Computed values

We ran DFT (r2SCAN) on Cs<sub>3</sub>Ge (space group #1) and found that its density is 2.33 g/cm³, its energy above competing phases is 30 meV/atom, its cohesive energy is 1.61 eV/atom and its states at Fermi level is 0.69 per eV per atom. When ScZrFe<sub>4</sub> (space group #216) is calculated with DFT (r2SCAN), the density is 6.76 g/cm³, the energy above competing phases is -11 meV/atom, the cohesive energy is 4.94 eV/atom and the states at Fermi level is 0.34 per eV per atom. We ran r2SCAN+U on LiBa<sub>4</sub>CrRe<sub>2</sub>O<sub>12</sub> (space group #166) and found that its density is 7.47 g/cm³, its energy above competing phases is 9 meV/atom and its states at Fermi level is 0.31 per eV per atom. When CaInTe<sub>2</sub> (space group #164) is calculated with vdW-DF-cx, the density is 5.53 g/cm³, the energy above competing phases is 37 meV/atom and the states at Fermi level is 0.34 per eV per atom. We ran DFT (r2SCAN) on Mg<sub>2</sub>CdIn<sub>6</sub>Ge<sub>3</sub>P<sub>12</sub> (space group #23) and found that its density is 4.16 g/cm³, its energy above competing phases is 7 meV/atom and its cohesive energy is 3.31 eV/atom. We ran r2SCAN+U+rVV10 on NbMoF8 (space group Cmmm) and found that its density is 4.55 g/cm³ and its energy above competing phases is 121 meV/atom. When Li4Cu2Te3 (space group P-3m1) is calculated with r2SCAN+D4, the density is 4.76 g/cm³ and the energy above competing phases is 78 meV/atom. We ran DFT (PBEsol) on Sr<sub>8</sub>LaY<sub>7</sub>Te<sub>4</sub>S<sub>12</sub> (space group #160) and found that its density is 4.86 g/cm³, its energy above competing phases is 89 meV/atom and its states at Fermi level is 0.41 per eV per atom. When Mg<sub>7</sub>Ti<sub>9</sub>N<sub>16</sub> (space group #111) is calculated with DFT (r2SCAN), the density is 4.45 g/cm³, the energy above competing phases is 28 meV/atom, the cohesive energy is 5.68 eV/atom and the states at Fermi level is 0.16 per eV per atom. When Sm6BeI12 (space group R-3) is calculated with DFT (r2SCAN), the density is 5.17 g/cm³ and the energy above competing phases is 53 meV/atom. When Rb<sub>4</sub>Na<sub>2</sub>PdGe<sub>2</sub>S<sub>8</sub> (space group #2) is calculated with rev-vdW-DF2, the density is 3.23 g/cm³ and the energy above competing phases is 11 meV/atom. We ran DFT (r2SCAN) on Sc<sub>3</sub>O<sub>4</sub> (space group #139) and found that its density is 4.05 g/cm³, its cohesive energy is 6.87 eV/atom and its states at Fermi level is 0.214 per eV per atom. We ran DFT (PBEsol) on Sr<sub>2</sub>OsC<sub>2</sub> (space group #62) and found that its density is 6.54 g/cm³, its energy above competing phases is 85 meV/atom and its states at Fermi level is 0.34 per eV per atom. When LiThAgAs<sub>2</sub> (space group #156) is calculated with DFT (r2SCAN), the density is 7.33 g/cm³, the energy above competing phases is -4 meV/atom and the cohesive energy is 4.20 eV/atom. When Sn2TeS (space group Pmn21) is calculated with DFT (r2SCAN), the density is 5.52 g/cm³, the energy above competing phases is 36 meV/atom and the cohesive energy is 3.28 eV/atom. As measured, ScS (Fm-3m) has a density of 3.66 g/cm³ (NaCl type, 298 K). When NaCl-type scandium monosulfide is calculated with DFT (PBEsol), the density is 3.75 g/cm³, the energy above competing phases is 19 meV/atom and the states at Fermi level is 0.50 per eV per atom.